The (20-1) surface of Ba2Nb6O15(TeO3)2 (space group C2/m) (ending in half a plane of O over O) was studied in r2SCAN, where its vertical relaxation of surface oxygen (negative towards the centre of the slab) equals 0.30 Å.

Within r2SCAN+rVV10, the (0 0 1) surface plane of Ba₆BiSe₄ (space group Cmcm) (terminated by half a plane of BaBi, with Ba beneath) is found to have a vertical relaxation of surface barium (negative towards the centre of the slab) of 0.07 Å and a vertical relaxation of surface bismuth (negative towards the centre of the slab) of -0.65 Å.

Within r2SCAN+rVV10, the (1 1 6) surface plane of AgIn₂AsTe₂ (space group I-4m2) (AgIn₂AsTe₂-terminated, with AgIn₂AsTe₂ beneath) is found to have a vertical relaxation of surface silver (negative towards the centre of the slab) of -0.62 Å and a vertical relaxation of surface arsenic (negative towards the centre of the slab) of 0.12 Å.

The (10-10) surface plane of LaAl₂Ge₂ (space group P-3m1) (terminated by half a plane of La, with AlGe beneath) was studied in r2SCAN, where its vertical relaxation of surface lanthanum (negative towards the centre of the slab) equals -0.22 Å.

Within r2SCAN+rVV10, the (011) surface of CuC5N2H5I (space group P-1) (ending in H over H and H) is found to have a vertical relaxation of surface hydrogen (negative towards the centre of the slab) of -0.08 Å.

The (102) surface of Cu2BeSiSe4 (space group I-42m) (ending in Cu2BeSiSe4 over Cu2BeSiSe4) was studied in r2SCAN, where its vertical relaxation of surface copper (negative towards the centre of the slab) equals -0.52 Å, its vertical relaxation of surface beryllium (negative towards the centre of the slab) equals -0.52 Å and its vertical relaxation of surface silicon (negative towards the centre of the slab) equals -0.85 Å.

The (1 1 0) surface plane of clinopyroxene MgGeO₃ (O-terminated, with Mg beneath) was studied in r2SCAN, where its vertical relaxation of surface oxygen (negative towards the centre of the slab) equals 0.05 Å.

Within r2SCAN, the (010) surface of B33 TiNi (space group Cmcm) (ending in Ti over Ni) is found to have a vertical relaxation of surface titanium (negative towards the centre of the slab) of -0.08 Å.

Within r2SCAN, the (101) surface of Zr2PdH2 (space group I4/mmm) (ending in half a plane of Pd over H) is found to have a vertical relaxation of surface palladium (negative towards the centre of the slab) of -0.01 Å.

The (1 0 1) surface plane of Fe₂Rh₄ZnGa (space group P4/mmm) (terminated by half a plane of ZnGa, with 2 Rh beneath) was studied in r2SCAN, where its vertical relaxation of surface zinc (negative towards the centre of the slab) equals -0.12 Å and its vertical relaxation of surface gallium (negative towards the centre of the slab) equals -0.18 Å.

Within r2SCAN+rVV10, the (10-10) surface of Y6FeSb2 (space group P-62m) (ending in Y over Sb and Y) is found to have a vertical relaxation of surface yttrium (negative towards the centre of the slab) of -0.18 Å.

The (0 0 1) surface plane of YCo₃P₂ (space group Pmmn) (Y-terminated, with 2 Co beneath) was studied in r2SCAN, where its vertical relaxation of surface yttrium (negative towards the centre of the slab) equals -0.19 Å.

The (0 1 0) surface plane of Ti₃VC₂ (space group Imma) (Ti-terminated, with TiVC₂ beneath) was studied in r2SCAN, where its vertical relaxation of surface titanium (negative towards the centre of the slab) equals -0.07 Å.

Within r2SCAN, the (10-11) surface plane of Zr₅Al₃C (space group P6₃/mcm) (terminated by half a plane of ZrAl, with ZrAl and Zr beneath) is found to have a vertical relaxation of surface aluminum (negative towards the centre of the slab) of -0.24 Å and a vertical relaxation of surface zirconium (negative towards the centre of the slab) of -0.34 Å.

Within r2SCAN, the (011) surface of ZnB3O4(OH)3 (space group P21/c) (ending in H (out of ZnH) over half a plane of H, O, Zn (out of ZnH) and BO2H) is found to have a vertical relaxation of surface hydrogen (negative towards the centre of the slab) of -0.08 Å.

The (001) surface of PbBiO(AsO4) (space group C2/m) (ending in O over As) was studied in r2SCAN, where its vertical relaxation of surface oxygen (negative towards the centre of the slab) equals -0.30 Å.

The (001) surface of TiCoB3 (space group Cmcm) (ending in TiCoB3 over TiCoB3) was studied in r2SCAN, where its vertical relaxation of surface titanium (negative towards the centre of the slab) equals 0.02 Å and its vertical relaxation of surface cobalt (negative towards the centre of the slab) equals -0.29 Å.

The (3 1 0) surface plane of Hf₅Te₄ (space group I4/m) (terminated by Te (out of HfTe), with Hf, Te, Hf (out of HfTe) and Hf beneath) was studied in r2SCAN, where its vertical relaxation of surface tellurium (negative towards the centre of the slab) equals 0.01 Å.

Within r2SCAN, the (100) surface of W2As3 (space group C2/m) (ending in As over As, As and W) is found to have a vertical relaxation of surface arsenic (negative towards the centre of the slab) of 0.14 Å.

The (0 1 0) surface plane of CuNiS₂ (space group Cmc2₁) (S-terminated, with Ni beneath) was studied in r2SCAN, where its vertical relaxation of surface sulfur (negative towards the centre of the slab) equals -0.06 Å.

Within r2SCAN, the (10-12) surface plane of Mg₂NbRh₃ (space group P-3m1) (Mg₂NbRh₃-terminated, with Mg₂NbRh₃ beneath) is found to have a vertical relaxation of surface magnesium (negative towards the centre of the slab) of 0.26 Å and a vertical relaxation of surface niobium (negative towards the centre of the slab) of -0.17 Å.

Within r2SCAN, the (1 0 -1) surface plane of Ag₂Cr₂O₇ (space group P-1) (O-terminated, with O and CrO beneath) is found to have a vertical relaxation of surface oxygen (negative towards the centre of the slab) of 0.07 Å.

The (10-14) surface plane of Al₂(SeO₄)₃ (space group R-3) (O-terminated, with O and AlO beneath) was studied in r2SCAN, where its vertical relaxation of surface oxygen (negative towards the centre of the slab) equals 0.08 Å.

The (1 0 0) surface plane of Ba₄Bi₃ (space group I-43d) (terminated by half a plane of Bi, with 2 Ba beneath) was studied in r2SCAN+rVV10, where its vertical relaxation of surface bismuth (negative towards the centre of the slab) equals -1.48 Å.

The (1 0 0) surface plane of MgPtSi (space group Pnma) (terminated by half a plane of Mg, with half a plane of Mg and Pt beneath) was studied in r2SCAN, where its vertical relaxation of surface magnesium (negative towards the centre of the slab) equals -0.33 Å.

The (1 1 0) surface plane of FeAl₆ (space group Cmcm) (Al-terminated, with 2 Al beneath) was studied in r2SCAN, where its vertical relaxation of surface aluminum (negative towards the centre of the slab) equals -0.22 Å.

Within r2SCAN, the (1 0 1) surface plane of BaDy₂PdO₅ (space group P4/mbm) (Dy-terminated, with 2 O beneath) is found to have a vertical relaxation of surface dysprosium (negative towards the centre of the slab) of -0.30 Å.

Within r2SCAN, the (0 0 1) surface plane of ZrCuGa₂ (space group P4/mmm) (terminated by half a plane of Ga, with ZrCu beneath) is found to have a vertical relaxation of surface gallium (negative towards the centre of the slab) of -0.14 Å.

The (0001) surface plane of LaCrTeO₆ (space group P-31c) (terminated by half a plane of La, with 3 O beneath) was studied in r2SCAN+U, where its vertical relaxation of surface lanthanum (negative towards the centre of the slab) equals -0.58 Å.

Within r2SCAN, the (1 1 1) surface plane of cubic Laves phase LaRh₂ (terminated by half a plane of Rh, with La beneath) is found to have a vertical relaxation of surface rhodium (negative towards the centre of the slab) of -0.09 Å.

Within r2SCAN, the (10-10) surface of MnNb4S8 (space group P63/mmc) (ending in half a plane of Nb over 2 S) is found to have a vertical relaxation of surface niobium (negative towards the centre of the slab) of -0.25 Å.

The (1 0 0) surface plane of Sc₈RhPd₂ (space group C2/m) (Sc-terminated, with Pd, Sc and Sc beneath) was studied in r2SCAN, where its vertical relaxation of surface scandium (negative towards the centre of the slab) equals 0.02 Å.